DFT results

crystal	space group	case	observed	theory	result
cubic BaF2	-	-	band gap 10.59 eV (fluorite, low temperature)	HSE06	calculated bandgap energy 8.83 eV
Sr16AuZr7O32	P-1	-	-	PBEsol	modulus of rigidity 51 GPa; Young's modulus E 134 GPa
LaPtGa6	P4/mmm, tetragonal	(112) surface plane	-	r2SCAN	surface energy per unit area 1.03 J/m^2
Ba24In15SbP32	P1, triclinic	-	-	HSEsol	calculated E_g (with SOC) 1.23 eV; crystallographic density D_x 4.82 g cm⁻³; decomposition energy ΔE_d (compound minus competing phases) 21 meV atom⁻¹